Computed values

At the r²SCAN, quasi-harmonic to first order level, perovskite RuPrO3 shows a mean linear thermal expansion coefficient at 300 K from r2SCAN of 5.4 ppm/K, a mean linear CTE (300–1000 K, r2SCAN) of 6.0 ppm/K, an average Grüneisen parameter at 300 K (r2SCAN) of 1.13 and a r2SCAN thermal pressure coefficient at 300 K of 3.07 MPa/K. At the r²SCAN+U level, AgMnO2 (C2/m) shows a modulus of rigidity of 36 GPa and a modulus of elasticity in tension of 98 GPa. At the PBEsol, with the gap widened to HSE06's level, orthorhombic ZnCd2S3 (Imm2) shows an electronic dielectric constant with a scissor shift to the HSE06 band gap of 5.3 and a total (electronic + ionic) dielectric constant with the gap shifted to that of HSE06 of 9.0. According to phonons at Γ and the response to a field (r²SCAN), tetragonal SnMgAg2S4 (P-42m) has a static dielectric constant used in AMSET of 8.5 and an effective polar phonon energy of 35 meV. According to r²SCAN with the gap of HSE06, with independent particles, tetragonal MgCu2SiSe4 (I-42m) has an optical constant k of the film at 248 nm of 1.44 and a refractive index n of the film at 248 nm of 2.56. According to r²SCAN, orthorhombic V2InO5 (Cmcm) (remark: the magnetic order is undecided) has a largest site-resolved magnetic moment of 1.14 μB, a Js of 0.36 T, a modulus of the electron spin polarization P(EF) of 100 % and an energy of the lowest non-ferromagnetic order relative to the ferromagnetic state of 2 meV per magnetic atom. At the HSE level, tetragonal GaZn2AgS4 (I-42m) shows a computed electronic band gap of 2.72 eV. According to r²SCAN, monoclinic PtAs (P21/c) has a volume per atom of 18.0 Å3/atom. According to r²SCAN, perovskite ScHoO3(0 2 1) surface has a specific surface energy of 1.65 J m-2. According to r²SCAN, tetragonal SnInPd2Ba (P4/nmm) has an E_form of -0.72 eV per atom. At the r²SCAN level, ScTi5N4 (C2/m) shows a net spin moment of 0.00 μB/atom. According to HSE, delafossite InAgO2 has a computed electronic band gap of 1.64 eV. In the lab, it shows a band gap of 1.9 eV (α, delafossite). According to r²SCAN, orthorhombic CuDy3O(0 0 1) surface (Cmcm) has a specific surface energy of 1.21 J m-2. According to r²SCAN, orthorhombic Al2MgGeN4(1 2 0) surface (Pmn21) has a specific surface energy of 2.14 J m-2. At the strained cells' levels (r²SCAN, without spin-orbit coupling) level, triclinic W3TeO12 (P1) shows a deformation potential constant E1 for electrons of 2.1 eV. According to r²SCAN, monoclinic MgCu2SiSe2S2(1 0 -1) surface (C2) has a specific surface energy of 0.57 J m-2. At the isotropic Eliashberg theory in r²SCAN level, ZrGa3 (I4/mmm) (spin-orbit: if heavy) shows a superconducting transition temperature from isotropic Eliashberg theory of 0.0 K. At the r²SCAN+rVV10 level, orthorhombic Cd2HgTe3 (Cmc21) shows a volume per atom of 34.7 Å3/atom. According to r²SCAN+U, monoclinic SrCu2Se2O6Cl2 (P21) has an E_form of -1.36 eV per atom. At the r²SCAN level, cubic In2Sc6O (Fm-3m) shows a modulus of rigidity of 43 GPa and a modulus of elasticity in tension of 110 GPa. At the r²SCAN level, rhombohedral Co7Mn2Tb3 (R-3m) shows an E_form of -0.14 eV per atom. According to r²SCAN, orthorhombic Al4CdAs4S(1 5 2) surface (Imm2) has a specific surface energy of 0.76 J m-2. At the r²SCAN level, rhombohedral NiY4S3 (R-3m) shows an E_form of -1.75 eV per atom. According to r²SCAN, cubic IrFe (Pm-3m) has a theoretical density of 15.43 g/cm^3, an E_hull (compound itself excluded from the hull) of -58 meV atom⁻¹, an E_coh of 6.08 eV per atom and an electronic DOS g(EF) of 0.24 per eV per atom.